First-principles data

## cubic AgCsF₆GaK (F4̄3m, No. 216)
DFT (PBE) results
remark: doubtful: the cell and its end members may not have kept one structure
ΔE_mix vs. Fm3̄m Cs₂AgGaF₆ and Fm3̄m K₂AgGaF₆: 5.112 meV/atom